First-principles data

1. initially unpassivated silicon (111), 2×2 adatom model with rest atoms, after adsorbing 19.5 fluorine atoms per nm², cell area 1.53 nm²: r2SCAN+rVV10 (remark: a rebuilt layer, which a real surface needn't reach; from a provisional projection) mean F-Si ICOHP for added F bonded to 1 Si -8.61 eV, ⟨ICOBI⟩(F–Si), added F, CN_Si = 1 0.68
2. initially bare 4H-SiC(11-20), after adsorbing 22.4 F per nm², 1.07 nm² cell: r2SCAN+rVV10 (remark: a rebuilt layer, which a real surface needn't reach; from a provisional projection) mean F-Si ICOHP for added F bonded to 1 Si -9.00 eV, ⟨ICOBI⟩(F–Si), added F, CN_Si = 1 0.68